First-principles data

At the DFT-r2SCAN level, La₂HfO₅ in Pnma shows an E_f of -3.77 eV/atom. According to r²SCAN+rVV10, Mg2CdTeSe2 in P3m1 has an E_f of -1.05 eV/atom. At the DFT-r2SCAN level, Pd₅PbP in P4/mmm shows an E_f of -0.44 eV/atom. At the DFT-r2SCAN level, Al4SiC4 in Pnma shows an E_f of -0.20 eV/atom.